The $\mathrm{Ti_{Ta}}$ defect in Ta$_4$N$_3$ (I4/mmm) (ordered-vacancy NaCl-type structure, most stable of the symmetry-inequivalent sites) was studied in DFT-r2SCAN, where its Ti Bader charge equals 1.57 e, its local magnetic moment on Ti equals 0 μB, its defect relaxation volume equals -1.7 Å^3 and its minimum Ti-N distance equals 2.16 Å.
A Ti atom (bonded to 2 C at 2.08 to 2.09 Å, 1 O at 2.08 Å and 2 Al at 2.86 to 2.91 Å; bonded to the added O; 2.1 Å into the electrode from the electrode's other outer plane) at interstitial O (4.0 Å into the electrode from the electrode's outer plane) in a stack of non-crystalline HfO$_2$ confined between the (001) faces of two Ti$_3$AlC electrodes was studied in DFT-r2SCAN (remark: one small model of the interface; the stack's own moments are left out), where its ground-state QTAIM charge of Ti equals 1.38 e.
A surface Ti atom (bonded to 4 O, and to O of the adsorbate; 1.6 Å below the adsorbate-free surface's top heavy atom) beside intact adsorbed butanal on hydroxylated (001) surface of anatase TiO$_2$ with 4.7 terminal OH groups per nm² (surface coverage 0.78 nm⁻²) was studied in r2SCAN on r2SCAN+rVV10 geometries (remark: the real surface's full reconstruction is left out; at best metastable, as a reacted form is lower; a bond of the surface opens), where its ground-state QTAIM charge of Ti equals 2.28 e and its Q$_{Bader}$ of Ti (final state, incl. core-hole charge) equals 2.08 e.
Within DFT-r2SCAN, a Ti atom (bonded to 5 N at 2.03 to 2.14 Å and 1 O at 2.21 Å; bonded to the added O; 4.2 Å into the electrode from the electrode's outer plane) at O on N's site (4.2 Å into the electrode from the electrode's outer plane) in a stack of amorphous Al2O3 between TiN(001) electrodes (remark: one small model of the interface; the stack has a lower, rebuilt form) is found to have a ground-state QTAIM charge of Ti of 1.83 e.
A Ti atom (in C6H18N3Ti; bonded to 3 N, and to As of the surface) of the adsorbed product of the step Ti(NMe2)4 → Ti(NMe2)3* + NMe2* on clean (110) surface of GaAs (surface coverage 0.74 nm⁻²) was studied in r2SCAN on r2SCAN+rVV10 geometries (remark: the product may have lower forms), where its ground-state QTAIM charge of Ti equals 1.88 e.
Within r2SCAN on r2SCAN+rVV10 geometries, a surface Ti atom (bonded to 5 N, and to Cl of the adsorbate; level with the adsorbate-free surface's top heavy atom; one of 3 alike) beside intact adsorbed MoOCl4 on clean (100) surface of TiN (surface coverage 0.86 nm⁻²) (remark: partly dissociated, with a bond stretched by over 18%; may be in another magnetic state) is found to have a ground-state QTAIM charge of Ti of 1.87 e, a Ti local magnetic moment (spin part, ground state) of 0.00 μB and a range of initial-state Ti 2p3/2 core-level shifts among like atoms (max − min) of 0.13 eV.
A surface Ti atom (bonded to 9 Ti, and to 3 C, O and Mo of the adsorbate; 0.1 Å above the adsorbate-free surface's top heavy atom) beside reacted Mo(CO)6 (split into C4MoO4 (on Ti), C (on Ti), O (on Ti) and CO (on Ti)) on bare Ti(0001) (coverage 0.84 per nm²) was studied in r2SCAN on r2SCAN+rVV10 geometries (remark: other products may be lower), where its ground-state QTAIM charge of Ti equals 1.29 e and its Q$_{Bader}$ of Ti (final state, incl. core-hole charge) equals 0.85 e.
Within DFT-r2SCAN, an extra Ti atom in amorphous Ru50Zr50 (relaxed from the largest voids, mean over sites) (remark: a learned potential made the glass) is found to have a Bader effective charge of Ti at its stable site, positive for electron loss of 1.03 e, a V$_{Bader}$(Ti) at the energy minimum of 12.0 Å^3, a magnetic moment of Ti at rest of 0 μB and a nearest-neighbor distance of Ti in the relaxed structure of 2.42 Å.
The $\mathrm{Ti_{Mo}}$ defect in Mo$_3$Al (Pm$\bar{3}$n) was studied in DFT-r2SCAN, where its Ti Bader charge equals 1.14 e, its local magnetic moment on Ti equals 0 μB, its defect relaxation volume equals 0.7 Å^3, its minimum Ti-Mo distance equals 2.47 Å and its minimum Ti-Al distance equals 2.76 Å.
Within DFT-r2SCAN, $\mathrm{Ti_{Hf}}$–$\mathrm{Y_{Zr}}$ in HfZrO$_4$ (Pc) (polar orthorhombic phase, Hf and Zr in alternate (001) planes, charge -1, atom: Ti with 7 O at 1.87 to 2.43 Å, part of the defect) is found to have a Ti Bader charge q (ground state) of 2.31 e.
Within r2SCAN on r2SCAN+rVV10 geometries, a Ti atom (in Cl3Ti; bonded to 3 Cl, and to 2 O of the surface) of the adsorbed product of the step O-H* + TiCl4 → O-TiCl3* + HCl on OH-terminated bixbyite Y$_2$O$_3$(111) with a bridging OH density of 3.1 nm⁻² (surface coverage 0.52 nm⁻²) (remark: the product may have lower forms) is found to have a ground-state QTAIM charge of Ti of 2.07 e.
Within DFT-r2SCAN, an extra Ti atom in organosilicate glass (SiCOH) with one methyl group to each Si (charge +1, mean over cells' lowest sites) (remark: the glass is a bond-switching model) is found to have a net Bader charge of Ti of 1.78 e and a total magnetic moment of 1 μB.
Within r2SCAN on r2SCAN+rVV10 geometries, a surface Ti atom (bonded to 8 Si, and to Cl of the adsorbate; 0.1 Å above the adsorbate-free surface's top heavy atom; one of 2 alike) beside intact adsorbed MoCl5 on pristine C54 TiSi$_2$(001) (surface coverage 0.64 nm⁻²) (remark: the thin slab distorts; the surface is metastable, as it has a lower form; at best metastable, as a reacted form is lower; may include a change of magnetic state) is found to have a Q$_{Bader}$ of Ti (final state, incl. core-hole charge) of 0.93 e and an on-site spin magnetic moment μ$_s$ of Ti (XPS final state, with core hole) of -2.11 μB.
Within r2SCAN on r2SCAN+rVV10 geometries, a Ti atom (bonded to 4 F, and to 2 O of the surface) of intact adsorbed TiF4 on hydroxylated ($\bar{1}$11) surface of monoclinic HfO$_2$ with 2.3 terminal and 2.3 bridging OH groups per nm² (surface coverage 0.76 nm⁻²) is found to have a ground-state QTAIM charge of Ti of 2.43 e.
Within DFT-r2SCAN, a Ti atom (bonded to 5 N at 2.00 to 2.16 Å and 1 F at 2.17 Å; bonded to the added F; in the electrode's outer plane) at F on O's site (2.0 Å into the amorphous HfO2 from the electrode's outer plane) in a stack of non-crystalline HfO$_2$ confined between the (001) faces of two TiN electrodes (remark: one small model of the interface; the stack has a lower, rebuilt form) is found to have a ground-state QTAIM charge of Ti of 1.85 e.
a single interstitial Ti atom in a-La$_2$O$_3$ (net charge +4, mean of per-cell minimum-energy sites) was studied in DFT-r2SCAN (remark: a learned potential made the glass), where its net Bader charge of Ti equals 2.25 e and its total magnetic moment equals 0.0 μB.
$\mathrm{F_{C}}$–$\mathrm{Ti_{Si}}$ in 4H-SiC (4H polytype, charge +1, on the C site with 4 Si at 1.88 to 1.90 Å and the Si site with 4 C at 1.88 to 1.89 Å, atom: Ti with 3 C at 1.98 to 2.20 Å and 1 F at 2.14 Å, part of the defect) was studied in DFT-r2SCAN, where its Ti Bader charge q (ground state) equals 1.68 e.